First-principles data

## Ta₅NbN₃ (Cm, #8), neutral Nb_Ta center (site 3 of 3), supercell of 27 atoms
LDA results
DOS near EF (about ±0.4 eV): 0.378 states/eV per atom

## eta-Hf₃N₂, Nb_Hf center (3-fold site), 1/21 substitution
r2SCAN results
DOS near EF (about ±0.4 eV): 0.292 states/eV per atom

## ordered ZrW₀.₅Mo₀.₅Al₆ (Pmmm, #47)
PBE results
DOS near EF (about ±0.4 eV): 0.341 states/eV per atom

## WTi3C4 (R-3m), neutral C interstitial, 32-atom cell
r2SCAN+D3(BJ)-ATM results
DOS near EF (about ±0.4 eV): 0.265 states/eV per atom